r2SCAN+rVV10 gives Pbca-phase Hf0.5Zr0.5O2:W (W on 6.25% of cation sites) with compensating cation vacancies on 3.12% of cation sites (fully relaxed, single Zr15Hf14W2O64 SQS) a mean atomic charge of W from Bader analysis of 3.14 e, a mean atomic charge of Hf from Bader analysis of 2.73 e, a mean atomic charge of Zr from Bader analysis of 2.69 e and a mean atomic charge of O from Bader analysis of -1.32 e.

r²SCAN gives a regular C-C bond with added F near the interface of SiO2 on the polar faces of 4H-SiC (model 4) (1.1 Å deep in 4H-SiC, interface 1, Si-face (0001) 4H-SiC/SiO2) (remark: one site in one model; shallow levels aren't counted; the passivant doesn't stay bonded at the defect; the defect moves or rebonds away from this site) a stable charge state at the VBM of 4H-SiC of 1 e and a stable charge state at the CBM of 4H-SiC of -1 e.

HISS predicts that interstitial H near the interface of SiO2 on Si(001) (model 2) (5.3 Å into the amorphous SiO2 from interface 1, bonded to 1 O at charge +1, bonded to 1 Si at charge -1, Fermi level at the VBM of Si, against H2 molecules) (remark: one site in one model; not checked against measurements) has a ΔH_f (q = +1) of 0.74 eV and a ΔH_f (q = 0) of 2.30 eV.

DD-PBE0 on HSE06 geometries predicts that interstitial H next to interstitial O in diamond cubic Si [Fd-3m] (charge 0, spin 1/2, about Cs symmetry, nucleus: Si with 1 O at 1.65 Å and 3 Si at 2.33 to 2.35 Å, 4.47 Å from the atom with the most spin) (remark: this charge is never the stable one; probably depends on the cell's size) has a net unpaired spin inside the atomic Voronoi polyhedron of 0.010 electrons.

HSE predicts that the chlorine-vacancy pair (Cl_S–V_S) in zinc-blende ZnS (at the global minimum of its migration energy profile) (remark: a rival form or path lies close; not checked against measurements) has a trace of the relaxation volume tensor for q = +1, E_F at the VBM of -6.2 Å^3 and a relaxation volume for q = +1, E_F at the CBM of 3.9 Å^3.

RPBE predicts that grain boundary diffusion of In along the Σ5 (310)[001] symmetric tilt grain boundary in fcc Cu (remark: the same calculation in r2SCAN missed its lab check) has a segregation energy from the energetically most favorable site in bulk copper (negative if exothermic) of -0.89 eV.

rev-vdW-DF2//r2SCAN+rVV10 predicts that a neutral Ga atom on Ge's site in Cl-terminated Ge(001)-(2×1) (1.28 nm² simulation cell) (remark: r2SCAN+rVV10 missed its lab check) has a ΔE_seg (L9 → L6), <0 favourable of 0.00 eV and a segregation energy from the ninth atomic layer to the top atomic layer, with that site's Cl gone to the gas as ½ Cl2 (negative if favourable) of 1.80 eV.

transition-state theory on HSE06-D3(BJ)//r2SCAN+rVV10 gives tetrakis(ethylmethylamido)hafnium adsorbed on a full inhibitor layer of trimethoxy(propyl)silane (bound by Si(nPr)(OMe)3 + H* → SiC5H13O2* + CH4O; 2.8 per nm²), less one molecule per cell, on amorphous SiO2 surface bearing 4.1 OH groups per nm² (1.45 nm² periodic slab model) (remark: not checked against measurements; crowded by its periodic images; one patch of a glass that a learned potential made; the slab has a lower form; with estimated vibrations) an Arrhenius desorption activation energy of the intact molecule at 250 °C of 1.04 eV, a log10 of the molecular desorption rate constant in s⁻¹ at 150 °C of 8.0, a log10 of the molecular desorption rate constant in s⁻¹ at 250 °C of 10.4 and a log10 of the molecular desorption rate constant in s⁻¹ at 350 °C of 12.0.

r2SCAN + T-matrix and Boltzmann transport predicts that tellurium on the arsenic site in indium arsenide InAs (defect charge +1, concentration 1e20 cm⁻³, carrier-phonon scattering not included) (remark: this method missed its lab check on dopants that give free carriers; the defect's scattering is probably a little low; the host's gap nearly or wholly closes in this functional) has a mean phonon-defect scattering rate τ⁻¹ at 0.5 THz from the force-constant perturbation V_K alone of 0.015 ns⁻¹, a mean phonon-defect scattering rate τ⁻¹ at 1 THz from the force-constant perturbation V_K alone of 0.96 ns⁻¹, a mean phonon-defect scattering rate τ⁻¹ at 1.5 THz from the force-constant perturbation V_K alone of 16 ns⁻¹ and a mean phonon-defect scattering rate τ⁻¹ at 2 THz from the force-constant perturbation V_K alone of 7.9 ns⁻¹.

rev-vdW-DF2//r2SCAN+rVV10 gives Si2H6 adsorbed on bare AlN(10-10) (coverage 1.08 per nm², reacted: split into Si2H4 (on N) and 2 × H (on Al), 2 Si-H bonds opened) (remark: not checked against measurements; other products may be lower) a reactive adsorption energy from the gas (negative if exothermic) of -4.12 eV.

transition-state theory on rev-vdW-DF2//r2SCAN+rVV10 predicts that the reaction [C5H9O2]* + MoCl5 → Cl* + [C5H9O2]MoCl4 at a full inhibitor layer of pivalic acid (bound by tBuCOOH + NH2* → C5H9O2* + NH3; 3.4 per nm²), less one molecule per cell, on amorphous Si3N4 with 4.3 NH2 and 4.3 NH per nm² (1.16 nm² cell, gas at 10 Pa) (remark: not checked against measurements; its edge-sharing tetrahedra may be unusually reactive; one patch of a glass that a learned potential made; the slab has a lower form; with estimated vibrations) has a log10 of net reaction events per site per second at 250 °C, disregarding competing reactions of -20.3, a log10 of net reaction events per site per second at 400 °C, disregarding competing reactions of -16.3 and a log10 of net reaction events per site per second at 550 °C, disregarding competing reactions of -13.7.

r2SCAN + T-matrix and Boltzmann transport gives V_N in gallium nitride GaN (q = +1, defect density 1×10²⁰ cm⁻³, RTA at 300 K, without phonon-carrier scattering) (remark: this method missed its lab check on dopants that give free carriers; the defect's scattering is probably a little low; a lower structure may have been missed; this charge state may not be the stable one) a frequency up to which the spectral thermal conductivity integrates to 50% of κ_lat of 1.8 THz and a phonon mean free path Λ corresponding to a normalized cumulative thermal conductivity of 50% of 920 nm.

ωB97M-V//ωB97X-D3(BJ) gives the gas-phase dissociative electron attachment e⁻ + ZnMe(CF3) → ZnMe⁻ + CF3 (remark: not checked against measurements) a 0 K thermochemical limit for the reaction of 2.48 eV.

GGA-PBEsol gives the W_Ti substitutional defect at the (131) twin boundary in C54-type TiSi2 (1 solute atom per 0.73 nm², axes chosen with a < b < c) (remark: not checked against measurements) a solute-induced change in the work of separation per solute atom in the Rice-Wang model, solute staying where cleavage leaves it (negative = embrittling) of 0.64 eV.

HISS gives oxygen atom at a regular site near the amorphous HfO2/amorphous InGaZnO4 interface (0.0 Å into the amorphous HfO2 from interface 1, total charge +1, reaction: O-H → H on another O, sought towards the channel's middle) (remark: one path at one site in one model; may include a change elsewhere in the stack; not checked against measurements) a forward barrier height of 0.47 eV, an activation energy for the reverse reaction, E_a,r of 0.37 eV and an E_FS − E_IS of 0.10 eV.

rev-vdW-DF2//r2SCAN+rVV10 gives CoCp2 adsorbed on hydroxylated monoclinic ZrO2(-111), with 4.5 bridging OH per nm² (molecularly adsorbed at 0.75 per nm²) (remark: not checked against measurements) an E_ad (negative values indicate attraction to the surface) of -0.78 eV.

r2SCAN+rVV10 gives the reaction Mo(NtBu)2(NMe2)2 → Mo(NtBu)(NMe2)2* + NtBu* (Mo(NtBu)2(NMe2)2 = bis(tert-butylimido)bis(dimethylamido)molybdenum) on clean ruthenium (0001) surface (1.57 nm² periodic slab model) (remark: other bonds change too) a q_B(reacting Mo, TS) from Bader charge analysis of 1.64 e and a q_B(reacting N, TS) from Bader charge analysis of -0.94 e.

r2SCAN-D4//rev-vdW-DF2 predicts that solid GeCl4 (molecular crystal, space group P21/c, 4 formula units per primitive cell) (remark: the same calculation in rev-vdW-DF2 missed its lab check on differences between like compounds; melting and decomposition are ignored) has a base-10 logarithm of the vapor pressure in Pa at -100 °C of 0.6, a base-10 logarithm of the vapor pressure in Pa at -50 °C of 3.5, a base-10 logarithm of the vapor pressure in Pa at 0 °C of 5.2, a base-10 logarithm of the vapor pressure in Pa at 25 °C of 5.9 and a T_sub(P_vap = 1 Torr) of 196 K.

LC-ωPBE-D3(BJ)/SMD//B3LYP-D4 predicts that aqueous-phase acidic hydrolysis of the silicon–nitrogen bond by H3O⁺ in silicon nitride modeled as the Si(NHSiH3)F2-NHSiH3 cluster (associative pathway, 3 additional explicit waters, etchant concentration 1 mol/L) (remark: this method missed its lab check) has a G_rel of the reactant complex (RC) at 25 °C, with the infinitely separated reactants set to zero of 39.1 kJ/mol, a free energy of the Si–O bond-forming transition state TS1 relative to the isolated reactants at 25 °C of 62.2 kJ/mol, a relative free energy ΔG of the adduct IM1 at 25 °C (separated reactants taken as zero) of 23.3 kJ/mol, a ΔG(separated reactants → adduct Int2) at 25 °C of 26.4 kJ/mol, a Gibbs free energy change from the isolated reactants to transition state 3 (silicon–nitrogen bond scission) at 25 °C of 37.5 kJ/mol and a relative Gibbs energy of the post-reaction complex (25 °C, separated reactants as zero) of -41.1 kJ/mol.

detailed balance with unit sticking on r2SCAN+rVV10//rev-vdW-DF2 predicts that CO2 adsorbed on the Si-terminated NbSi2(10-12) surface (remark: the same calculation in rev-vdW-DF2 missed its lab check on binding energies; the surface itself rearranges; some starts fell apart, so it may be short-lived) has a log10 of the desorption rate constant in s⁻¹ at 200 °C of 9.3, a log10 of the desorption rate constant in s⁻¹ at 300 °C of 10.5 and a log10 of the desorption rate constant in s⁻¹ at 400 °C of 11.2.

LAK ΔSCF on r2SCAN geometries gives an O atom (of a hydroxyl; neighbours Ga at 1.86 Å (which has 5 O), In at 2.14 Å (6 O), In at 2.61 Å (4 O); H at 1.006 Å; 1.01 Å from the defect) at interstitial H (charge -1; as a hydroxyl; nearest metals Ga at 2.3 Å, In at 2.4 Å, Ga at 2.6 Å, Zn at 2.6 Å and In at 2.6 Å) in amorphous 1:2:1 indium-gallium-zinc oxide (remark: a learned potential made the glass; metals trap two of the electrons, and in HSE06 such forms are almost never as stable as charge +1; includes a lasting rearrangement of the glass; without the cell's charged background, about 0.2 eV higher per unit of positive charge) an O 1s chemical shift in binding energy, referenced to the average of all O sites in the defect-free film of 1.08 eV.

r²SCAN predicts that Mg at the Σ5 symmetric tilt grain boundary with [001] tilt axis and (210) GB plane in bcc Mo (one solute per 0.89 nm² of boundary area) (remark: only its sign was checked against measurements) has a solute-induced change in the work of separation per solute atom in the Rice-Wang model, solute staying where cleavage leaves it (negative = embrittling) of -0.69 eV and a Δ(2γ_int), solute left at its as-cleaved site of -0.12 J/m2.

r2SCAN + Boltzmann transport with a constant relaxation time gives 1H-CaAlSi (r2SCAN-optimized geometry) (remark: this method missed its lab check on Hall coefficients for a constant mean free path; the mean Hall coefficient's sign depends on the scattering that is assumed) an ordinary low-field Hall coefficient R_H for B ∥ a at 295 K (negative for electrons) of 0.699 ×10⁻¹⁰ m³/C, a normal Hall coefficient at 295 K in a weak magnetic field parallel to c (negative for n-type conduction) of 0.018 ×10⁻¹⁰ m³/C and a directional mean of the ordinary Hall coefficient for ω_cτ ≪ 1 at 295 K (R_H < 0 for electrons) of 0.472 ×10⁻¹⁰ m³/C.

PBEsol on r2SCAN+rVV10 geometries gives a freestanding (010)-oriented monoclinic HfO2 (P21/c) thin film with a thickness of 6 cation layers (1 H2O adsorbed on each surface per 26 Å² cell) (remark: not checked against measurements) an excess energy over the bulk monoclinic (P21/c) polymorph and free H2O molecules at 0 K of 170.7 meV per cation.